According to RPBE, F₂ on NH-terminated θ-TaN(0001), a complete NH layer occupying the next N sites (coverage 1.12 per nm², reacted: split into 2 × F (on Ta), 1 F-F bond opened) (remark: an idealized termination) has a shortest bond length between an F atom of the adsorbate and an Ta atom of the surface of 1.95 Å.